Simulation summary

When spinel CoFe₂O₄ (element: Fe) is calculated with PBEsol+U+V (U and V by linear response), the highest PBEsol+U+V on-site magnetic moment is 3.96 μ_B.
When Fe₂CrO₄ in Imma (element: Fe) is calculated with PBEsol+U+V (U and V by linear response), the highest PBEsol+U+V on-site magnetic moment is 3.68 μ_B.
We ran PBEsol+U+V (U and V by linear response) on distorted infinite-layer CaFeO₂ and found that its highest PBEsol+U+V on-site magnetic moment is 3.28 μ_B.
We ran PBEsol+U+V (U and V by linear response) on gamma-MnO₂ in C2/m (element: Mn) and found that its highest PBEsol+U+V on-site magnetic moment is 2.79 μ_B.
When CsNiO₂ in C2/m (element: Ni) is calculated with PBEsol+U+V (U and V by linear response), the highest PBEsol+U+V on-site magnetic moment is 0.90 μ_B.
When Ca₃Co₃Fe₂O₁₂ in Ia3̄d (element: Co) is calculated with PBEsol+U+V (U and V by linear response), the highest PBEsol+U+V on-site magnetic moment is 3.82 μ_B.
When RbLiOs2O6 in P63/mmc (element: Os) is calculated with PBEsol+U+V (U and V by linear response), the highest PBEsol+U+V on-site magnetic moment is 1.11 μ_B.
When Cs₂NaFeF₆ in Fm3̄m is calculated with PBEsol+U+V (U and V by linear response), the highest PBEsol+U+V on-site magnetic moment is 3.95 μ_B.
When Li₃Co₂(PO₄)(P₂O₇) in P1 (element: Co) is calculated with PBEsol+U+V (U and V by linear response), the highest PBEsol+U+V on-site magnetic moment is 2.66 μ_B.